When Au2K6Se3S (#146) is calculated with PBEsol, the CBM effective mass is 0.42 m_0. When PdMg5 (#189) is calculated with PET-MAD-S 1.6 (machine-learned potential), the min. optical phonon freq. at Γ (imag. as negative) is 80.53 cm^-1. We ran r2SCAN on SnLi2Na2O4 (#12) and found that its mass density is 3.801 g/cc, its nearest-neighbor distance averaged over all atoms is 2.037 Å, its cell length a is 10.94 Å, its lattice parameter b is 3.186 Å, its c-axis length is 7.719 Å and its β (conventional cell) is 128.0 degrees. When Al4MgSr (#191) (uniaxial [11-20] strain of +2%, laterally clamped) is calculated with mBEEF, the DOS near E_F (about ±0.2 eV) is 0.425 states/eV per atom. When HfZnNiAl (P63mc) is calculated with AM05, the formation enthalpy is -0.47 eV/atom. We ran rSCAN on Ru3MoSi2 (#123) and found that its formation enthalpy is -0.46 eV/atom. When MgZnSe2 (Pmn21) is calculated with LDA (remark: doubtful: it includes the strain energy of another functional's geometry), the formation enthalpy is -0.88 eV/atom. We ran r2SCAN on MgCd5S4Te2 (P1) and found that its CBM effective mass is 0.15 m_0. We ran mBEEF on Ag2H6N2IBr (#6) (remark: doubtful: it relaxed to a cell whose proportions differ from the given one's by over 8%) and found that its average volume per atom is 17.8 Å³/atom. When AuNb (#51) is calculated with PBEsol+DMFT, the long-time d-shell moment in the paramagnet (maximum over sites) is 0.138 μB, the maximum short-time (τ = 0) d-shell moment is 1.759 μB and the quasiparticle mass enhancement is 1.131. We ran HSE06 on TaLaO4 (#36) (biaxially strained by -1.5% in the (100) plane) and found that its calculated bandgap energy is 4.85 eV. When CuPt3Mo4 (#35) is calculated with PET-OMat-S (machine-learned potential), the B_0 is 248 GPa. We ran HSE06 on BAl3N2P2 (#156) and found that its average volume per atom is 14.1 Å³/atom. We ran LDA on Al2GaInN3Sb (#6) and found that its DOS near E_F (about ±0.2 eV) is 0.191 states/eV per atom. We ran HSE06 on BaSrMg4In2Ga2 (Amm2) and found that its speed of sound (longitudinal, polycrystalline) is 4.187 km/s, its shear sound speed (polycrystalline) is 2.520 km/s and its Θ_D (elastic) is 275.8 K. We ran PBEsol on Ca2ZnCd3Ga2Al2 (C2) (+1.5% shear strain between [001] and [010]) and found that its min. optical phonon freq. at Γ (imag. as negative) is 48.54 cm^-1. When Cu2GeSSe2 (#36) is calculated with HSE06, the formation enthalpy is -0.36 eV/atom. When VW (Amm2) is calculated with LAK, the calculated bandgap energy is 0.00 eV. When Al3Ga2P4As (#44) is calculated with HSE06, the min. optical phonon freq. at Γ (imag. as negative) is 80.64 cm^-1. We ran PET-OMat-S (machine-learned potential) on CuIrHf (#63) (biaxially strained by -1.6% in the (010) plane) and found that its average volume per atom is 16.1 Å³/atom. When CdMgRb2F6 (#225) is calculated with vdW-DF-C09 (remark: doubtful), the hole conductivity effective mass (directional harmonic mean) is 2.616 m_0. We ran BEEF-vdW on ZnPdPtSr (#160) and found that its calculated bandgap energy is 0.00 eV. We ran PBEsol on post-perovskite PtCaO3 and found that its B_0 is 166 GPa. When ZnAgCaSi2 (#119) is calculated with MACE-MPA-0 (machine-learned potential), the formation enthalpy is -0.30 eV/atom.